First-principles data

[HSE06+D3(BJ)] hexagonal Na3P (space group #194): computed band gap = 1.13 eV
[rVV10] Sn2SeS (space group #26), SL with (m, n) = (1, 1): computed band gap = 0.60 eV
[PBE] Y4AlInN6 (space group Pmmn), 2 + 2 superlattice: volume = 13.6 A^3/atom
[LDA] Fe2SbTe (space group #187) (remark: doubtful: it includes the strain energy of another functional's geometry): ΔHf = -0.02 eV per atom